Compound, Theory, Remark, Length of the breaking Ta-O bond in the transition state [Å], Oxygen-hydrogen distance in the activated complex (bond being formed) [Å], "Imaginary frequency of the transition state (magnitude, rigid slab) [1/cm]", Transition-state net Bader charge of the adsorbate [e], ΔZPE‡ (forward) [eV]
Ta(CH3O)4N* + H* → Ta(CH3O)3N* + CH3OH* on the N-terminated ε-TaN(10-11) surface, rev-vdW-DF2, "the saddle is only one stage's, and another may be higher; a lower path, on which other bonds change too, may exist; a much lower path may exist; DFT didn't follow the whole path", 2.11, 1.23, 758, -0.61, -0.05